Computed values

[RPBE at r2SCAN's lattice] wurtzite aluminum nitride [P63mc], Si substitutional on Al neighboring a Ga substitutional on Al, C1-symmetric defect with net charge +1: average distance between the defect Si atom and 4 neighboring N atoms = 1.778 Å
[HSE06 hybrid DFT] rhombohedral indium gallium zinc oxide (ZnInGaO4) [R3m], interstitial Al atom, modeled as ordered, charge state q = +3 (remark: its small supercell probably lowers the symmetry): minimum aluminum–oxygen separation r_min = 1.76 Å, radial force constant of the shortest Al–O pair = 14.6 eV/Å², separation of aluminum from its 2nd nearest neighbouring oxygen atom = 1.82 Å, bond-stretching force constant between aluminum and its 2nd closest oxygen atom = 9.0 eV/Å², d(Al–O) for the 3rd nearest O atom = 1.84 Å, spring constant for stretching between aluminum and the 3rd closest oxygen atom = 8.2 eV/Å²
[r2SCAN+rVV10//rev-vdW-DF2] the reaction AlH(CH3)2* → Al(CH3)2* + H* on Al/Ni-terminated NiAl(110) precovered with 3.2 CH2CHCH2 per nm², 0.94 nm² cell (remark: the same calculation in rev-vdW-DF2 missed its lab check on clean surfaces' barriers): activation barrier relative to the adsorbed reactant = 0.24 eV, Ea,app (from the gas-phase reactant) = -1.84 eV, coverage-induced shift of the transition-state energy from its clean-surface value, both relative to the gas phase = 0.20 eV
[RPBE] interstitial N at the coincidence interface of tetragonal MoSi2(110) with N-terminated TiN(111), one impurity atom per 0.71 nm², near-coincidence match of 4:9 surface cells, in-plane rotation 0.1°, misfit accommodated by straining TiN 0.9% and 0.6% (remark: the same calculation in r2SCAN missed its lab check; an idealized interface, with no sites tried inside the TiN; the fracture surfaces are metastable): change in Griffith work of interfacial separation per solute atom (Rice-Wang, negative if embrittling), solute on the MoSi2 fracture surface = -1.68 eV
[HSE06 (partly with r2SCAN force constants) + T-matrix] cubic boron nitride, interstitial C atom, q = +1, spin S = 1/2 (remark: not checked against measurements; the defect's scattering is probably a little low; a charged defect's resonance can depend on the cell's size; leaves out scattering by the defect's spin or reorientation; from a small supercell, whose images affect the defect strongly): lowest resonant phonon-scattering frequency, sharp or broad, from the scattering phase shifts = 11 THz
[HSE06 on r2SCAN geometries] amorphous Ga-Zn oxide (Ga:Zn = 2:1), O atom (neighbours Ga at 1.93 Å (which has 4 O), Ga at 1.97 Å (5 O), Ga at 1.99 Å (3 O), Zn at 2.07 Å (4 O); 3.2 Å from the defect) at an O vacancy holding one H (charge 0; as H on metal; the missing O was bonded to 3 Ga; nearest metals Ga at 1.7 Å, Ga at 2.0 Å, Ga at 2.0 Å, Zn at 3.5 Å and Ga at 3.5 Å) (remark: not checked against measurements; a learned potential made the glass; this form is never the stable one in HSE06): ¹⁷O Fermi contact term = -59.1 MHz, smallest-magnitude principal value of the ¹⁷O hyperfine tensor = -52.1 MHz, intermediate-magnitude principal value of the ¹⁷O hyperfine tensor = -52.2 MHz, ¹⁷O hyperfine coupling Azz (largest-magnitude principal value) = -73.0 MHz
[DD-r2SCAN] zinc-blende GaAs [F-43m], interstitial N, net spin 1 μB at charge 0 and 0 μB at charge -1 (remark: such values missed their lab check): vertical absorption energy for exciting an electron from the defect at charge -1 to the conduction band = 0.80 eV, vertical transition energy for radiative hole capture, initial charge state -1 = 0.54 eV
[r2SCAN meta-GGA] interstitially incorporated Co in amorphous Y2Si2O7, 0 charge state, average over supercells (remark: a learned potential made the glass): atoms-in-molecules charge of Co in the pre-migration state = 0.20 e, initial-state total magnetic moment for migration = 1 μB, shortest interatomic distance to Co in the initial state of migration = 1.88 Å, elastic strain energy of the glass network at the start of migration = 3.65 eV
[HSE06 hybrid DFT] 2H-molybdenum disulphide [P63/mmc], Re substitutional on Mo neighboring a C substitutional on S, 2H polytype, at the measured lattice, charge -1, Cs symmetry, local vibrational mode: the highest of 3, mainly a stretch of Re-C: harmonic vibrational wavenumber = 649 cm^-1
[r2SCAN meta-GGA] a-InGaZnO (In:Ga:Zn = 1:1:2), O atom (of a hydroxyl; neighbours Zn at 2.04 Å (which has 4 O), Zn at 2.07 Å (4 O), In at 2.36 Å (5 O); H at 0.966 Å; 0.97 Å from the defect) at an O vacancy holding two H (charge +2; as one H on metal and a hydroxyl; the missing O was bonded to 1 In, 1 Ga and 2 Zn; nearest metals Zn at 2.0 Å, Zn at 2.0 Å, In at 2.2 Å, Ga at 2.4 Å and Zn at 3.4 Å) (remark: such values missed their lab check; a learned potential made the glass): ¹⁷O quadrupole coupling C_Q (eQV_zz/h) = -6.77 MHz, asymmetry parameter η of the electric field gradient tensor = 0.26
[rev-vdW-DF2] pristine Rh(111) slab, band of the symmetric C-H stretch of CH3 bonded to C (the higher in wavenumber of 2 such; one mode per cell) at the reacting site after the step ZnEt2 → ZnEt* + Et*, lateral cell size 1.0 nm² (remark: not checked against measurements; the product may have lower forms): out-of-plane IR intensity per cell = 0.7 km/mol
[a mean-field microkinetic model on r2SCAN+rVV10//rev-vdW-DF2 (worse than guessing on published processes)] thermal ALD, NiCp(NO)/O2/CH3OH, Ni on Ni(111), doses: 10 Pa for 2 s then 100 Pa for 10 s then 100 Pa for 10 s, with 5 s purges (remark: this model missed its lab check; the model has no sink for the precursor's carbon, so any that stays limits growth; no sign that the precursor is stable; saturation is unsure, as dense layers rebuild the surface): upper bound of the ALD temperature window, 50–400 °C scan = 400 °C
[PBE0-D3(BJ)//ωB97X-D3(BJ)] initial complex formed between GaClF2 and HCl in the gas phase before protolytic cleavage to GaCl2F and HF, S = 0 (remark: not checked against measurements): enthalpy minus the summed enthalpies of the isolated reactants, all at 298 K = -40.1 kJ/mol
[r2SCAN meta-GGA] wurtzite CdS (P63mc) with In on 2.78% of the Cd sites (5.5×10²⁰ cm⁻³), periodic array of neutral dopants, at the undoped r2SCAN+rVV10 lattice, no spin-orbit coupling (remark: the same calculation in HSE06 missed its lab check): increase in the optical gap ΔEg,opt (undoped host, rigid bands, equal electron density) = 1.090 eV, rigid-band electron optical effective mass of the undoped host at equal carrier density = 0.375 mₑ, bare plasma frequency ωp of the pristine host under rigid-band n-type doping to the same carrier density = 1.43 eV
[transition-state theory with Eckart tunneling on PBE0-D3(BJ)//ωB97X-D3(BJ)] the gas-phase ligand exchange WOCl4 + GeH4 → WH(O)Cl3 + GeH3Cl (remark: not checked against measurements; part of the path wasn't followed, so the barrier may be higher): log₁₀ of the rate coefficient in cm³ molecule⁻¹ s⁻¹ at 100 °C in the high-pressure limit = -26.1, log₁₀ of the rate coefficient in cm³ molecule⁻¹ s⁻¹ at 200 °C in the high-pressure limit = -23.4, log₁₀ of the rate coefficient in cm³ molecule⁻¹ s⁻¹ at 300 °C in the high-pressure limit = -21.6, log₁₀ of the rate coefficient in cm³ molecule⁻¹ s⁻¹ at 400 °C in the high-pressure limit = -20.3
[HISS] oxygen vacancy (V_O) close to the interface between amorphous Al2O3 and amorphous SiO2, 3.2 Å inside amorphous Al2O3 from interface 2, site with 3 bonds to Al, EF set at EV of amorphous Al2O3, exchange with O2 molecules (remark: one site in one model; not converged with the cell's size; not checked against measurements): formation energy of the +1 charge state = 2.87 eV
[DD-r2SCAN] cubic Y2O3 [Ia-3], Ni on Y's site, on the Y site with 6 O neighbours at a mean 2.28 Å, net spin 1 μB at charge -2 and 0 μB at charge -3, in a metastable form at charge -2 (remark: it has rearranged away from the named sites; a lower electronic state was found; such values missed their lab check): E(q = -2, Req of q = -3) − E(q = -2, Req of q = -2) = 1.19 eV, SHR in charge state -2, from the geometry of charge state -3 = 48, effective harmonic phonon energy of the q = -2 potential energy curve in the -2/-3 configuration coordinate diagram = 20 meV, E(q = -3, Req of q = -2) − E(q = -3, Req of q = -3) = 1.39 eV, SHR in charge state -3, from the geometry of charge state -2 = 44, effective harmonic phonon energy of the q = -3 potential energy curve in the -2/-3 configuration coordinate diagram = 28 meV
[r2SCAN ΔSCF on r2SCAN+rVV10 geometries] hydroxylated monoclinic ZrO2 (-111) facet with 4.5 μ-OH groups per nm², surface Zr atom (bonded to 6 O, and to O of the adsorbate; 1.6 Å below the adsorbate-free surface's top heavy atom) beside intact adsorbed butanal, adsorbate coverage of 0.75 per nm² (remark: its lab check passed, but had no case like this; its calibration, in a metal, may not carry over; a bond of the surface opens; less sure for a transition metal in a compound): Zr 3d5/2 BE (vs. E_vac of the adsorbate-free surface, one-point calibration to experiment) = 186.04 eV
[B3LYP-D4/C-PCM] second transition state in the aqueous oxidation of the Ge-Si bond of Ge(OH)2-Si on an edge of a ten-atom cage cut from silicon and capped with H, as on a (100) face, with Si elsewhere (a cluster model of SiGe) by HO2⁻, 3 further explicit waters, etchant at 1 mol/L, multistep oxidation; at this point: Ge-O forms, Ge-Si breaks and O-O breaks: germanium–silicon separation along the bond to the leaving group = 2.821 Å, magnitude of the imaginary wavenumber = 173 cm^-1, incipient Ge–O bond length = 2.518 Å, angle θ between the incipient bond and the bond to the leaving group (LG) = 37 deg
[rev-vdW-DF2] H2* on CO-precovered Ru(0001), 5.9 CO nm⁻², simulation cell of 1.02 nm² in the surface plane: net Bader charge of the adsorbate = -0.03 e, change in surface work function after adsorption = -0.03 eV, highest-frequency harmonic mode of the adsorbate = 2388 cm^-1
[rev-vdW-DF2] CH2C* → CHC* + H* on Ir(100) (remark: not checked against measurements): ΔE of reaction with adsorbates at infinite separation = -0.34 eV
[r2SCAN on HSE06 geometries] 4H-silicon carbide [P63mc], C on the Si site neighboring C on the Si site, 4H polytype, charge +1, spin 1/2, on the quasi-cubic site of Si and the quasi-cubic site of Si, about C1 symmetry, nucleus: Si with 4 C at 1.87 to 1.90 Å, 1.9 Å from the atom with the most spin: spin density integrated over the atom's Voronoi cell = 0.004 electrons
[HSE06 hybrid DFT] monoclinic gallium(III) oxide, Hg substitutional on Ga, charge +1, spin 1, on the Ga site with 6 O at a mean 2.00 Å, about Cs symmetry, nucleus: Ga with 6 O at 1.92 to 2.08 Å, 3.14 Å from the atom with the most spin, mean of 2 alike (remark: the isotropic part lacks core polarization): A_iso(⁶⁹Ga) = -24.9 MHz, b(⁶⁹Ga) (axial hf term, A∥ = a + 2b) = 0.29 MHz
[DFT (PBEsol)] Al 4-atom cluster supported on TiN(111) with a complete F layer occupying the next layer of N sites, not reacted with the substrate (remark: the same calculation in r2SCAN+rVV10 missed its lab check; rests on an intact structure that is metastable against reacting with the surface; an idealized termination): energy change on going from the flat-lying to the heaped or upright form = -0.24 eV
[r2SCAN meta-GGA] orthorhombic titanium disilicide (TiSi2) [Cmcm], P_i diffusion, at the highest saddle point of the 3D migration path, P with 5 Si and 4 Ti neighbors and host Si off-site, while at the energy minimum P displaces one Si and sits on its site (remark: rough, from a coarse k-mesh): relaxation volume = 18.8 Å³
[r2SCAN+rVV10] a single Mn adatom on Mo(211) (remark: this method missed its lab check on metal adatoms; the slab's magnetism may be an artefact): adatom adsorption energy E_ads (gas-phase atom as zero, negative if bound) = -3.721 eV
[HISS] wurtzite zinc oxide, vanadium substitutional on Zn, spin-polarized, total moment 0 μB at charge state +3 and 1 μB at charge state +2 (remark: such values missed their lab check): vertical PL energy, conduction band electron captured by the defect at q = +3 = 1.43 eV, vertical optical ionization energy, hole to the valence band, initial charge state +3 = 2.03 eV
[r2SCAN meta-GGA] amorphous oxide of Ga and Zn in the atomic ratio 5:1, Ga atom (bonded to 5 O; 2.53 Å from the defect) at interstitial H (charge +1; as a hydroxyl; nearest metals Ga at 2.4 Å, Ga at 2.5 Å, Ga at 2.9 Å, Ga at 3.0 Å and Ga at 3.0 Å) (remark: such values missed their lab check; a learned potential made the glass): C_Q(⁷¹Ga) = -12.6 MHz, asymmetry parameter η of the electric field gradient tensor = 0.31
[optB88-vdW//rev-vdW-DF2] CoCp(CO)2 adsorbed on Si-terminated CoSi2(111) precovered with 8.1 H per nm², simulation cell of 1.49 nm² in the surface plane (remark: the same calculation in rev-vdW-DF2 missed its lab check on clean surfaces; the layer has a lower arrangement that the search missed): binding energy to the surface (negative if bound) = -1.61 eV
[LAK on r2SCAN geometries] amorphous oxide of In and Zn in the atomic ratio 2:1, O atom (bonded to 2 In and 2 Zn; 3.74 Å from the defect) at interstitial H (charge -1; as a hydroxyl; nearest metals Zn at 2.3 Å, Zn at 2.4 Å, Zn at 2.7 Å, In at 2.7 Å and In at 3.0 Å) (remark: such values missed their lab check; a learned potential made the glass; it may ionize in a larger cell; metals trap two of the electrons, and in HSE06 such forms are almost never as stable as charge +1): ¹⁷O quadrupole coupling C_Q (eQV_zz/h) = -1.52 MHz
[r2SCAN meta-GGA] amorphous oxide of In and Zn in the atomic ratio 1:1, In atom (with a share of the trapped electrons; neighbours O at 2.22, 2.27, 2.29 and 2.58 Å; H at 2.02 Å; nearest metal Zn at 2.79 Å; 1.53 Å from the defect) at an O vacancy with one H 2.3 Å away (charge -1; as H on metal; the missing O was bonded to 1 In and 3 Zn; the metals nearest to the vacant site are In at 1.5 Å, Zn at 1.7 Å, Zn at 1.9 Å, Zn at 2.4 Å and Zn at 3.4 Å) (remark: not checked against measurements; a learned potential made the glass; it may ionize in a larger cell; metals trap two of the electrons, and in HSE06 such forms are almost never as stable as charge +1; without the cell's charged background, about 0.2 eV higher per unit of positive charge; with the core hole its sign may differ): initial-state contribution to the In 1s binding energy shift from the average over In atoms in the defect-free film = 0.63 eV, change in the atom's initial-state In 1s binding energy on introducing the defect = 0.57 eV
[PBEsol on rescaled r2SCAN geometries] cubic copper (Cu) [Fm-3m], decohesion at a (100) layer of calcium atoms substituting for copper, Ca areal density 3.92 nm⁻², i.e. 1 per 4 in-plane primitive cells, uncharged cell, interlayer spacing 1.79 Å at the cut (remark: not checked against measurements): relaxed work of separation W_sep (both surfaces combined) = 2.02 J/m²